1. monoclinic NbLaBa2O6 (space group No. 12), +1.5% biaxial strain in (010), no Poisson relaxation: PBEsol (remark: doubtful: the k-points may have missed a band edge, or a crossing of bands) mh* (harmonic average over directions) 3.269 m0